DFT results

Crystal & Case & Theory & Remark & Result \\
\hline
amorphous indium gallium oxide with an atomic In:Ga ratio of 3:1 & O atom (bonded to 3 In; 3.32 Å from the defect) at an O vacancy holding one H (charge +1; as H on metal; the missing O was bonded to 3 In and 1 Ga; nearest metals Ga at 1.7 Å, In at 2.2 Å, In at 2.5 Å, Ga at 3.3 Å and In at 3.4 Å) & DFT-r2SCAN & not checked against measurements; a learned potential made the glass; without the cell's charged background, about 0.2 eV higher per unit of positive charge; with the core hole its sign may differ & initial-state oxygen 1s core-electron binding energy minus its mean value in the film without defects 0.24 eV; defect-induced initial-state shift in the O 1s binding energy of the same atom 0.13 eV \\
bare Cu2O(111) & ordered monolayer of the alcohol C4H10O (R-OH → RO* + H*, R = butyl, H* on a surface anion) & optB88-vdW on rev-vdW-DF2 geometries & not checked against measurements; a non-stoichiometric surface may be more stable; a small difference, which magnifies errors; at one density or more, not every molecule is bonded to the surface; at one density or more, protons moved, so the layer isn't quite the equation's product; at one density or more, includes a rearrangement of the surface & ΔE_rxn per additional molecule for a coverage change from 3.23 to 4.84 nm⁻² (exothermic if negative) -1.1 eV \\
elementary step CH₃CHCH₂* → CH₂CHCH₂* + H* on CO-covered Rh(111) with 9.9 preadsorbed CO per nm² & supercell area of 1.01 nm² & harmonic transition-state theory on RPBE//rev-vdW-DF2 & the reactant is unbound in this method, so this means little & base-10 logarithm of the forward reaction rate constant in s⁻¹ at 200 °C 9.0; base-10 logarithm of the forward reaction rate constant in s⁻¹ at 300 °C 9.7; base-10 logarithm of the forward reaction rate constant in s⁻¹ at 400 °C 10.1 \\
one H atom captured in an O vacancy in a-InGaZnO_x (In:Ga:Zn = 2:3:1) & chemical potentials from (1/2)O₂ and (1/2)H₂, EF at the CB edge, mean value for 4 sites with 2 In/2 Ga coordination & DFT-HSE06 & a learned potential made the glass; not checked against measurements; some of its traps are shallow in r2SCAN, and may ionise in a larger cell & ΔEf (charge -1) 4.79 eV \\